formula & symmetry & functional & calculated band gap [eV] \\
\hline
Sc$_{2}$InN$_{3}$ & P-3m1 & WC & 1.0 \\